First-principles data

KBa2InTe3 (R3m, no. 160)
functional: HSE
calculated minimum direct band gap: 1.88 eV
calculated band-gap energy (incl. SOC): 1.60 eV

Ag2PdO2 (Immm, no. 71)
functional: HSE06+D3
calculated E_g: 1.11 eV

RhIrSe3 (P21/c, no. 14)
functional: r²SCAN+rVV10
calculated E_g: 0.22 eV

Hf2Ta2CN3 (R-3m, no. 166)
functional: r²SCAN
ratio of the second-largest to the largest principal plasma energy: 1
planar-surface α_s: 22 %
visible light transmittance of a film 10 nm thick: 37 %
−Re(ε)/Im(ε) at a wavelength of 532 nm: 1.93
reflectance (532 nm): 79 %
reflectance difference between polarizations at 532 nm: 6 points

BaRh2Sb2 (I4/mmm, no. 139), (105) surface
functional: r²SCAN
surface energy per unit area: 0.64 J/m²

Ag3TaTe4 (P-43m, no. 215), temperature: 300
functional: r²SCAN+rVV10
lattice thermal conductivity along the most conductive direction at 300 K (BTE, r2SCAN): 2.18 W m-1 K-1
isotopically pure average lattice thermal conductivity at 300 K (r2SCAN, BTE): 2.19 W m-1 K-1
τ_4ph⁻¹/τ_tot⁻¹ for heat-carrying modes (r2SCAN-BTE, T = 300 K): 34.4 %
phonon mean free path at which the normalized cumulative κ_L reaches 0.5 (BTE with r2SCAN, T = 300 K): 88.6 nm
κ_lat along the a axis at 300 K from the phonon Boltzmann equation in r2SCAN: 2.18 W m-1 K-1
b-axis lattice thermal conductivity at 300 K from the Boltzmann transport equation with r2SCAN: 2.18 W m-1 K-1

Zn2HfTiN4 (Pm)
functional: r²SCAN
calculated E_g: 1.76 eV

AgGe2SbTe4 (R3m, no. 160)
functional: r²SCAN+rVV10
bulk modulus K: 47 GPa

AgNiCoO4 (P21, no. 4)
functional: r²SCAN
total magnetic moment per atom: 0.00 μ_B/atom

Be6Ge2SiO12 (P-1, no. 2)
functional: r²SCAN, Reuss's bound at 300 K
bulk modulus in the Reuss approximation at T = 300 K from the r2SCAN meta-GGA: 172.9 GPa

NiPd3Si4 (P21/m, no. 11)
functional: r²SCAN
bulk resistivity at room temperature: 16.7 micro-ohm cm

CoNi3 (P-6m2)
functional: r²SCAN
calculated density: 9.23 g/cc
decomposition energy ΔE_d (compound minus competing phases): 28 meV atom⁻¹
cohesive energy of the solid: 4.66 eV per atom
DOS at the Fermi level: 1.13 per eV per atom